First-principles data

- Ag7Cu in Fm-3m: DFT-PBEsol E_form 0.04 eV/atom
- La2CoAg in R-3m: MVS (remark: doubtful) mean Fermi speed 3.586 10⁵ m/s
- Sn2Cu2P3Sb in C2: MACE-MPA-0 (machine-learned potential) lowest zone-centre optic mode frequency (negative when imaginary) 64.34 1/cm
- ordered Ta3Ga0.5Al0.5 in P-6m2: MACE-MPA-0 (machine-learned potential) average volume per atom 17.4 Å³ per atom